Simulation summary

crystal & system & functional & remark & O 1s core-level shift (CLS) from the mean O binding energy in the pristine film [eV] \\
\hline
amorphous InGaZnO4 of low density (4.75 g/cm³) & O atom (neighbours Zn at 1.94 Å (which has 4 O), In at 2.03 Å (5 O), In at 2.08 Å (3 O); 3.32 Å from the defect) at interstitial H (charge -1; as H on metal; nearest metals In at 1.7 Å, Zn at 2.8 Å, Ga at 3.6 Å and Ga at 3.8 Å) & HSE06 ΔSCF on r2SCAN geometries & not checked against measurements; a learned potential made the glass; usually not the lowest form at this charge; without the cell's charged background, about 0.2 eV higher per unit of positive charge & -0.62 \\